aqueous [Si(OH)4], tetrahedral, singlet by ωB97M-V/SMD//B3LYP-D4 with no outer waters → Wiberg bond order of the Si–hydroxide bond 0.75